First-principles data

Crystal & Symmetry & System & Method & Remark & Result \\
\hline
pair of neutral B and Ne atoms in vacuum & - & lowest electronic state found & scalar-relativistic r²SCAN & - & energy difference ΔE between the second-lowest and lowest electronic configurations found at a separation of 2.6 Å 0.19 eV \\
[SiF3(OH)3]²⁻(aq) & - & octahedral, singlet & B3LYP-D4/C-PCM with 12 explicit outer waters & - & d_avg(Si–F) 1.735 angstrom; mean bond length ⟨Si–OH⟩ 1.776 angstrom; nHB donated to outer-shell waters 2; number of H-bonds accepted from outer-shell waters 9 \\
boron-doped GaN, hexagonal BN-like polymorph with planarity enforced, 16.7% cation-site doping & - & clamped to the wurtzite phase's (0001) plane at -2% biaxial strain, one quasi-random Ga40B8N48 cell & HSE06 on r²SCAN+rVV10 geometries & this method missed its lab check & calculated band-gap energy (counting any defect levels) 3.3 eV \\
Cl substituting for one Si atom at a depth of 4.1 Å in Si-terminated NbSi2(10-12) & - & - & rev-vdW-DF2 & - & Δz of Cl from the topmost clean-surface atoms (positive outward) -4.16 angstrom; deviation of the chlorine atom from the regular lattice position 0.06 angstrom; minimum Cl–Nb interatomic distance 2.49 angstrom; minimum Cl–Si interatomic distance 2.75 angstrom; net Bader charge of Cl -0.75 e; maximal displacement magnitude among host atoms 0.25 angstrom \\
alpha-gallium nitride & - & nearest-neighbor Ca_Ga–H_i pair, charge 0, Cs symmetry & PBEsol at r²SCAN's lattice & - & d(H–N) at the defect 1.035 angstrom; H...N separation between the hydrogen of the defect and the closest acceptor it points towards 2.157 angstrom \\
(100)-oriented freestanding β-Ga2O3 (C2/m) film 6 cation layers thick & - & indexed on a 12.2 × 3.0 × 5.8 Å cell, bare & r²SCAN on r²SCAN+rVV10 geometries & not checked against measurements & specific surface energy (mean of both faces) 0.7 J/m²; energy relative to the bulk β (C2/m) phase 123.9 meV per cation; abs(E_vac(top face) − E_vac(bottom face)) 0.00 eV \\
InAs (space group F-43m) doped with 5.6×10²⁰ cm⁻³ Si occupying 3.12% of the In sublattice & - & periodic array of neutral dopants, at the undoped r2SCAN+rVV10 lattice, no spin-orbit coupling & r²SCAN & not checked against measurements & root-mean-square matrix element for electron scattering by dopants, multiplied by the cell volume, at wavevector transfer 0.90 Å⁻¹ and 1.27 eV from the band edge 190 eV Å³ \\
bare Ta(110) & - & ordered monolayer of the thiol C6H6S (R-SH → RS* + ½ H2, R = phenyl), 4.35 molecules per nm², 2 per cell & r²SCAN+rVV10 on rev-vdW-DF2 geometries & this kind of calculation missed its lab check; such changes were mostly too negative & work function change upon coating -2.29 eV \\
bare Cu(111) & - & isopropoxodimethylaluminium adsorbed on a full inhibitor layer of acetic acid (bound by AcOH → C2H3O2* + ½ H2; 6.7 per nm²), less one molecule per cell,, 1.48 nm² cell & optB88-vdW//r²SCAN+rVV10 & not checked against measurements & adsorption energy for molecular (undissociated) adsorption, negative if favourable -1.22 eV \\
pair of neutral Tc and Hg atoms in vacuum & - & lowest electronic state found, relative to the separate atoms & scalar-relativistic LDA & not checked against measurements & two-body interaction energy at 2.6 Å separation -0.726 eV \\
monoclinic hafnium oxide & P21/c, monoclinic & Co_i, charge 0, spin 1/2, about C1 symmetry, nucleus: Hf with 7 O at 2.04 to 2.25 Å, 4.88 Å from the atom with the most spin & HSE06 & hardly checked against measurements for such a metal; the orbital term is left out, and may be large; the isotropic part lacks core polarization & isotropic hyperfine coupling constant of ¹⁷⁷Hf -16.3 MHz; b(¹⁷⁷Hf) in A∥ = a + 2b -0.55 MHz \\
O interstitial in amorphous In-Ga-Zn-O (In:Ga:Zn = 1:1:4) & - & at a site where it rests at charge 0 as a peroxide ion, with O bonded to Zn at 2.02 Å, Zn at 2.06 Å, In at 2.62 Å, and O bonded to Zn at 2.03 Å, Zn at 2.05 Å, Zn at 2.10 Å & HSE06 & a learned potential made the glass; not checked against measurements, and a related check on crystals missed; one site in one model & ε(0/−2) − Ev 1.68 eV \\
fcc rhodium & - & V_Rh-mediated Au_Rh diffusion, path: the lowest for long-range travel & PBEsol & - & migration energy barrier 2.06 eV \\
OH-terminated amorphous SiO2 (4.1 OH nm⁻²) & - & band of the twist of CH2 bonded to C and Si (mixed with the rock of CH3 bonded to C; the higher in wavenumber of 2 such; one mode per cell) at the reacting site after the step O-H* + Si(nPr)Cl3 → O-Si(nPr)Cl2* + HCl, 1.5 nm² cell & PBEsol & not checked against measurements; one small patch, and a learned potential made the glass; the product may have lower forms; rough, from few k-points & integrated IR absorption intensity per cell, summed over both in-plane polarisations 2.7 km/mol \\
nickel monoaluminide & Pm-3m, cubic & step along [010] on the Al-terminated (100) surface, unreconstructed, one layer high, from the vicinal (401) surface with terraces 11.4 Å wide, lowest-energy edge termination in PBEsol at midway chemical potentials, whose least coordinated atom is Al with 8 neighbours, with 0.5 fewer Al atoms per period than the crystal and its terraces would have & PBEsol & - & decrease in step formation energy per step period upon structural relaxation 101 meV; excess broken bonds over the flat terrace per repeat unit of the step edge (bond length ≤ 2.98 Å) 2; repeat distance along the step 2.86 angstrom; step height 2.86 angstrom \\
(100)-oriented Si0.5Ge0.5 with a bare surface (tilted dimers, p(2×2) superstructure) & - & surface Ge atom (bonded to 2 Si and Ge; level with the surface's top heavy atom; one of 2 alike) & r²SCAN ΔSCF on r²SCAN+rVV10 geometries & one random arrangement of the alloy; a 3p hole stands in for the 3d one & Ge 3d5/2 ionization potential (IP, relative to vacuum, aligned to one experimental line) 33.38 eV; Ge 3d5/2 binding energy shift relative to the substrate peak -0.54 eV; initial-state contribution to the Ge 3d5/2 core-level shift relative to the substrate peak -0.55 eV; final-state contribution to the Ge 3d5/2 core-level shift relative to the substrate peak 0.01 eV \\
gaseous Mo((CH3)3CN)2(N(CH3)2)2 & - & - & PBE0-D3(BJ) & - & static dipole moment 0.22 D; HOMO energy -5.50 eV; calculated frontier orbital energy gap 5.09 eV; ZPVE 1093.5 kJ mol⁻¹; S°(298 K) 686 J/(mol K) \\
antipolar orthorhombic (Pbca) Hf0.5Zr0.5O2 with Sc on 6.25% of the cation sites and compensating vacancies on 1.56% of the O sites & - & clamped to the polar phase's (001) plane at +3% biaxial strain, in its own lowest orientation, one quasi-random Hf15Zr15Sc2O63 cell & LDA & not checked against measurements & pseudocubic short-axis length 4.847 angstrom; middle pseudocubic lattice parameter 5.146 angstrom; long-axis lattice parameter of the pseudocubic cell 5.343 angstrom \\
N3Ta4 & I4/mmm, tetragonal & migration of the aluminum interstitial, an ordered alloy & r²SCAN & - & Bader charge on Al at the saddle point 0.89 e; μ(Al) at the transition state 0.0 μB; V_rel (saddle point) 21.0 Å³; nearest aluminum-tantalum distance at the transition state 2.36 angstrom; nearest aluminum-nitrogen distance at the transition state 2.83 angstrom \\
one Al atom on a free-standing 1H-WS2 sheet with an O impurity on one S site of the upper surface & - & - & RPBE on r²SCAN+rVV10 geometries & not checked against measurements & top-to-bottom penetration barrier (Eb) from the as-landed adsorbed state 4.77 eV; energy barrier for penetration through the sheet from below, measured from the landing site 4.32 eV \\
pair of neutral C and K atoms in vacuum & - & lowest electronic state found, spin-unrestricted & scalar-relativistic r²SCAN & - & number of unpaired electrons (nα − nβ) at r = 0.35 Å 1; number of unpaired electrons (nα − nβ) at r = 0.4 Å 1; number of unpaired electrons (nα − nβ) at r = 0.45 Å 1; number of unpaired electrons (nα − nβ) at r = 0.5 Å 1; number of unpaired electrons (nα − nβ) at r = 0.6 Å 1; number of unpaired electrons (nα − nβ) at r = 0.7 Å 1 \\
rhodium aluminide & Pm-3m, cubic & substrate-free layer, 1.89 nm thick, parallel to the (110) plane, 9 atomic layers, 300 K, current along [1-10] & PBEsol on rescaled r²SCAN geometries & not checked against measurements & ballistic conductance divided by width (Gb/W) 8.12 G₀/nm; area-normalized ballistic conductance 0.333 ×10¹⁵ S/m²; ballistic conductance per unit area normalised by its bulk value 0.787; electrical conductivity normalized to the bulk value for the same constant relaxation time 0.672 \\
hexagonal lanthanum oxide & - & nearest-neighbor Ge_La–N_O pair, charge +2, at a 4-fold site of O, C1 symmetry & r²SCAN & further local modes may be missing & d(N–O) at the defect 1.513 angstrom; total spin magnetic moment 0 μB \\
the gas-phase dissociative ionization e⁻ + ZnCl2(AsH3) → ZnCl(AsH3)⁺ + Cl + 2 e⁻ & - & - & B2GP-PLYP-D3(BJ)//ωB97X-D3(BJ) & not checked against measurements & thermodynamic threshold energy at 0 K 10.67 eV \\